Simulation summary

PBEsol ΔSCF on r2SCAN+rVV10 geometries run on Si(100)-(2×1), with one OH and one H on each dimer, and every OH on the same side of the row, surface Si atom (bonded to H and 3 Si; 2.9 Å below the adsorbate-free surface's top heavy atom) beside reacted H2O2 (split into 2 × OH (on Si)), coverage 0.85 per nm² (remark: other products may be lower) finished: core-level Si 2p3/2 binding energy (from the vacuum level of the adsorbate-free surface, calibrated to one measured line) = 103.56 eV, core-level Si 2p3/2 binding-energy shift (relative to the substrate's own line) = -0.15 eV
r2SCAN ΔSCF on r2SCAN+rVV10 geometries run on F-covered α-cristobalite SiO2(101) (F coverage = 4.9 nm⁻²), surface Si atom (bonded to F and 3 O, and to N of the adsorbate; 1.2 Å below the adsorbate-free surface's top heavy atom) beside intact adsorbed HNMe2, 0.61 nm⁻² coverage (remark: its lab check passed, but had no case like this) finished: core-level Si 2p3/2 binding energy (from the vacuum level of the adsorbate-free surface, calibrated to one measured line) = 109.68 eV, core-level Si 2p3/2 binding-energy shift (relative to the substrate's own line) = -0.10 eV, initial-state part of the Si 2p3/2 shift (relative to the substrate's own line) = 0.04 eV, final-state (screening) part of the Si 2p3/2 shift (relative to the substrate's own line) = -0.14 eV